Calculated properties

The reaction [C5H9O2]* + MoCl5 → Cl* + [C5H9O2]MoCl4 at a full inhibitor layer of pivalic acid (bound by tBuCOOH + OH* → C5H9O2* + H2O; 2.8 per nm²) on amorphous SiO2 film surface with an areal OH density of 4.1/nm² (1.45 nm² cell) was studied in HSE06-D3(BJ)//r²SCAN+rVV10 (remark: not checked against measurements; an unconfirmed saddle; one patch of a glass that a learned potential made; the slab has a lower form), where its transition-state energy relative to the separated reactants equals 0.10 eV and its activation barrier from the adsorbed state equals 1.07 eV.

The reaction [C5H7O2]* + Hf(OtBu)4 → OtBu* + [C5H7O2]Hf(OtBu)3* (Hf(OtBu)4 = tetrakis(tert-butoxo)hafnium) at a full inhibitor layer of acetylacetone (enol) (bound by Hacac → C5H7O2* + ½ H2; 2.7 per nm²) on bare W(110) surface (1.48 nm² cell) was studied in rev-vdW-DF2//r²SCAN+rVV10 (remark: not checked against measurements; from a constrained structure, not a true saddle), where its transition-state energy relative to the separated reactants equals 5.22 eV and its activation barrier from the adsorbed state equals 5.93 eV.

Within r²SCAN+rVV10, the reaction [C4H9S]* + Hf(OtBu)4 → OtBu* + [C4H9S]Hf(OtBu)3 (Hf(OtBu)4 = tetrakis(tert-butoxo)hafnium) at a full inhibitor layer of butanethiol (bound by BuSH → C4H9S* + ½ H2; 5.7 per nm²) on bare Ru(0001) surface (1.57 nm² cell) (remark: not checked against measurements; a surface atom is drawn up, over an unknown barrier; an inhibitor lifts off the surface, over an unknown barrier; from a constrained structure, not a true saddle) is found to have a transition-state energy relative to the separated reactants of 7.49 eV and an activation barrier from the adsorbed state of 8.28 eV.

The reaction N-H* + HfCp(NMe2)3 → N-Hf(C5H5)(NMe2)2* + HNMe2 (HfCp(NMe2)3 = (cyclopentadienyl)tris(dimethylamido)hafnium) at a full inhibitor layer of methanesulfonic acid (bound by MeSO3H + NH2* → CH3SO3* + NH3; 3.4 per nm²) on amorphous Si3N4 with 4.3 NH2 and 4.3 NH per nm² (1.16 nm² cell) was studied in ωB97M-V//r²SCAN+rVV10 (remark: not checked against measurements; a spectator ligand has slipped on or left its metal; from a constrained structure, not a true saddle; its edge-sharing tetrahedra may be unusually reactive; one patch of a glass that a learned potential made; the slab has a lower form), where its transition-state energy relative to the separated reactants equals 1.50 eV, its activation barrier from the adsorbed state equals 2.42 eV and its TS energy on the inhibited surface relative to that on the uninhibited surface, each at its best site equals 2.04 eV.